GeHg₂Na₂Sn (P6̄m2, no. 187) by hybrid DFT (HSE06) → enthalpy of formation -0.08 eV atom⁻¹
rocksaline MgN₂W by DFT (PBEsol) → enthalpy of formation -1.07 eV atom⁻¹
Ge₁₂SiSn (R3m, no. 160) by SOGGA (remark: doubtful: it includes the strain energy of another functional's geometry) → enthalpy of formation 0.03 eV atom⁻¹
B₂GeMn₂ (Cmmm, no. 65) by DFT (r2SCAN) (remark: doubtful: it includes the strain energy of another functional's geometry) → enthalpy of formation 0.01 eV atom⁻¹
AgCo₄Ni₃ (P4̄m2, no. 115) by DFT (r2SCAN) → enthalpy of formation 0.14 eV atom⁻¹
F₂O₆P₂Pb (P3̄, no. 147) by optPBE-vdW (remark: doubtful: it includes the strain energy of another functional's geometry) → enthalpy of formation -2.03 eV atom⁻¹
Pd₂S₆Si (C2/m, no. 12) by HSE06+D3(BJ) (remark: doubtful: it includes the strain energy of another functional's geometry) → enthalpy of formation -0.47 eV atom⁻¹
Hf2Zr2CN3 (P3m1) by DFT (PBEsol) → enthalpy of formation -1.65 eV atom⁻¹
GePdTi (P6̄m2, no. 187) by DFT (PBEsol) → enthalpy of formation -0.71 eV atom⁻¹
B₂LaRe₂ (I4/mmm, no. 139) by RPA@r2SCAN → enthalpy of formation -0.14 eV atom⁻¹
Cd₂GeP₄Sn (P1, no. 1) by DFT (PBEsol) → enthalpy of formation -0.04 eV atom⁻¹
Ti2Fe2RhPdAl2 (P-4m2) by DFT (PBEsol) → enthalpy of formation -0.68 eV atom⁻¹
AsNiTi₂ (P2₁/m, no. 11) by DFT (PBEsol) → enthalpy of formation -0.74 eV atom⁻¹
BaO₆Sc₂Sn (P4/mmm, no. 123) by rSCAN (remark: doubtful: it includes the strain energy of another functional's geometry) → enthalpy of formation -2.56 eV atom⁻¹
S₆SnTaV (P3̄1c, no. 163) by rev-vdW-DF2 → enthalpy of formation -0.83 eV atom⁻¹
TaV7 (I4/mmm) by PET-MAD-S 1.6 (machine-learned potential) → enthalpy of formation 0.01 eV atom⁻¹